First-principles data

Formula	Symmetry	Functional	B_0 [GPa]
Ca2Fe6O11	R32	r2SCAN+U	154
Rb6K2Na3InAl4F24	Cm	DFT-r2SCAN	49
Hf2Se	P63/mmc	DFT-r2SCAN	124
CuMg3AlS5	R3m	DFT-r2SCAN	80
RbDyTe2	R-3m	r2SCAN+rVV10	32
Ag3TaTe4	P-43m	r2SCAN+rVV10	22
Heusler Co2ZrSn	Fm-3m	DFT-r2SCAN	162
Hf5SiN3	P63mc	DFT-r2SCAN	208
K4Li3Tl2Ga3F18	P-3m1	DFT-r2SCAN	52
Ni2RuRe3O11F	Cm	DFT-r2SCAN	231
AgPHSF	P21/c	DFT-r2SCAN	24
WPt3	C2/m	DFT-r2SCAN	303